Calculated properties

ZrTi2Ge [Cmcm], (010) surface, slab: large by learned potential, on a structure that it relaxed and DFT didn't -> CO adsorption energy from a machine learning potential (structure relaxed with that potential, not DFT) -1.47 eV
(105)-oriented Pd2Cu3 surface [P4/mmm] by learned potential, on a structure that it relaxed and DFT didn't -> CO adsorption energy from a machine learning potential (structure relaxed with that potential, not DFT) -1.41 eV
(112)-oriented Mg3Hf2In3 surface [Pmmm] by learned potential, on a structure that it relaxed and DFT didn't -> CO adsorption energy from a machine learning potential (structure relaxed with that potential, not DFT) -1.47 eV
(010)-oriented LaIrIn2 surface [Cmcm] by learned potential, on a structure that it relaxed and DFT didn't -> CO adsorption energy from a machine learning potential (structure relaxed with that potential, not DFT) -1.53 eV
(11-20)-oriented Ir2In3 surface [P-3m1] by learned potential, on a structure that it relaxed and DFT didn't -> CO adsorption energy from a machine learning potential (structure relaxed with that potential, not DFT) -2.07 eV
(01-12)-oriented Sc5Ti3N8 surface [R-3m] by learned potential, on a structure that it relaxed and DFT didn't -> CO adsorption energy from a machine learning potential (structure relaxed with that potential, not DFT) -0.45 eV
TiNb5C4 [C2/m], (100) surface by learned potential, on a structure that it relaxed and DFT didn't -> CO adsorption energy from a machine learning potential (structure relaxed with that potential, not DFT) -4.12 eV
(001)-oriented YRh2Si2 surface [I4/mmm], slab: large by learned potential, on a structure that it relaxed and DFT didn't -> CO adsorption energy from a machine learning potential (structure relaxed with that potential, not DFT) -1.784 eV